DFT results

At the rev-vdW-DF2 level, MgSnO2 [P4mm] shows an energy of formation of -1.96 eV per atom.
According to DFT (PBEsol), Sn6SiO8 [P63mc] (-1.6% biaxial strain in the (0001) plane) has a calculated band gap of 1.39 eV.
At the WC level, a sheet of Sn2NBr (in-plane uniaxial ε = +0.8%, ⊥ shortest lattice translation) shows an ionization potential of 5.59 eV.
At the DFT-LDA level, PtSTe [P-6m2] shows an energy of formation of -0.06 eV per atom.
At the DFT (r2SCAN) level, Ti2NbCN2 [Amm2] (-0.5% isotropic strain within the (100) plane) shows a volume of 10.1 Å³ per atom.
At the rev-vdW-DF2 level, PbTiCSe [R3m] (+0.75% biaxial strain in the (0001) plane) shows a lattice constant a of 3.827 Å, a lattice constant c of 23.50 Å, a density of 5.784 g/cm³, a mean distance to the nearest neighbour of 2.165 Å, a shortest distance from Ti to its first shell of neighbours of 1.849 Å and a longest distance from Ti to its first shell of neighbours of 1.849 Å.
As measured, MoSi2 (tetragonal, I4/mmm) has a bulk modulus of 188.7 GPa (298 K, about 95% dense, 5.966 g/cc). At the DFT-LDA level, beta-MoSi2 [P6_222] shows a bulk modulus of 228 GPa.
According to DFT (PBE), CdSnW2O8 [P2] (cell parameters taken from CdZnW2O8) has a mean distance to the nearest neighbour of 1.908 Å and a mean distance from the Sn site to its 4 nearest neighbours of 2.245 Å.